LiNi2P2 in No. 139, neutral Ni vacancy (VNi), relative to the pure elements, supercell of 25 atoms by MACE-MPA-0 (machine-learned potential) -> formation energy 1.19 eV
FrRbK2Br3Cl in Pm by DFT-HSE06 -> alloy formation enthalpy from the P2/m parent compounds FrRbK2Cl4 and FrRbK2Br4 1.662 meV/atom
IrAgCu2Al4 in P3m1, neutral O interstitial, 32-atom cell by TASK -> mean density of states in a window of roughly ±0.4 eV centred on E_F 0.231 states/eV per atom
Cd4TeSe2S in No. 8 by SevenNet-l3i5 (machine-learned potential) -> atomic volume 30.4 A^3/atom
KBr3 in P-1, (010) surface, 12.3 Å film by DFT-r2SCAN -> surface energy σ 0.08 J/m²
Ba3Be3AsP2H3 in R3 by DFT-PBEsol -> atomic volume 17.2 A^3/atom
Ag3VSSe3 in No. 160, S-site P (P_S), site fraction 1/4 by DFT-HSE06 -> calculated widest gap in the density of states around E_F 1.315 eV, calculated HOMO-LUMO energy gap ΔE_HL 0.000 eV
SnGe3C2 (11-20) surface in No. 156, 7.2-Å-thick slab by r²SCAN+D3(BJ)+SOC -> WF 4.75 eV
Pd7In3 in No. 12, neutral Pd vacancy (VPd) (site 1 of 4), 30-atom supercell, Pd-rich conditions by PET-MAD-S 1.6 (machine-learned potential) -> formation energy 1.32 eV
Nb5Ru3 in No. 65 by MS-PBEl -> calculated band-gap energy 0.00 eV
Rh3Co13 in No. 187, Rh-site Mn (MnRh) (site 1 of 2), site fraction 1/9 by DFT-r2SCAN -> mean density of states in a window of roughly ±0.4 eV centred on E_F 0.792 states/eV per atom, spin polarization near the Fermi level -63.61 %, net magnetic moment of the simulation cell (spin only) 83.8 μB, maximum atom-resolved spin moment 3.558 μB
nickel disilicide in No. 225, Si-site Cd (CdSi), site fraction 1/32 by DFT-r2SCAN (remark: doubtful) -> substitution energy 0.68 eV
Y2Se2Te in Immm by PET-OMat-S (machine-learned potential) -> bulk elastic modulus 40 GPa
La3CrO in No. 221 by WC -> mean density of states in a window of roughly ±0.4 eV centred on E_F 1.026 states/eV per atom, spin polarization near the Fermi level 7.34 %, maximum atom-resolved spin moment 4.329 μB
CaPb2O2Cl2, 2D sheet by TASK -> EA 1.68 eV
V4Cr5 in No. 12 by SevenNet-l3i5 (machine-learned potential) -> θ_D from the mean sound velocity 426.2 K